DFT results

cubic Mn₂Pt₂O₇ [Fd3̄m, No. 227]; r2SCAN+U; mean Bader charge (Mn): 1.76 e; mean Bader charge (Pt): 1.71 e; mean Bader charge (O): -0.99 e
cubic Ni₃PtN [Pm3̄m, No. 221]; r2SCAN meta-GGA; mean Bader charge (Ni): 0.62 e; mean Bader charge (Pt): -0.67 e; mean Bader charge (N): -1.19 e
triclinic MgV₄O₄(PO₄)₄ [P1̄, No. 2]; r2SCAN+U; mean Bader charge (Mg): 1.78 e; mean Bader charge (V): 2.38 e; mean Bader charge (P): 3.91 e; mean Bader charge (O): -1.35 e
RbBeCmF6 [P21/m]; r2SCAN meta-GGA; mean Bader charge (Rb): 0.92 e; mean Bader charge (Be): 1.78 e; mean Bader charge (Cm): 2.36 e; mean Bader charge (F): -0.84 e